DFT results

| Compound | Symmetry | Functional | Remark | Enthalpy of formation [eV/atom] |
|---|---|---|---|---|
| tetragonal CoIrCuAl | I4̄m2, no. 119 | DFT (LDA) | doubtful: it includes the strain energy of another functional's geometry | -0.21 |
| antiperovskite Cr₃GaN | - | SCAN | - | -0.11 |
| Hg2TeS | R-3m | DFT-PBE | - | 0.00 |
| orthorhombic GeTeO₄ | Cmmm, no. 65 | MACE-MPA-0 (machine-learned potential) | - | -1.30 |
| ZrTi2N3 | Immm | WC | - | -2.15 |
| trigonal ordered ZnS₀.₅Se₀.₅ | P3m1, no. 156 | DFT-r2SCAN | - | -0.90 |
| hexagonal ordered In₀.₅Ga₀.₅N | P6̄m2, no. 187 | DFT (LDA) | doubtful: it includes the strain energy of another functional's geometry | -0.16 |
| Na4Cr4PAs3 | Pmm2 | PET-OMat-S (machine-learned potential) | - | -0.27 |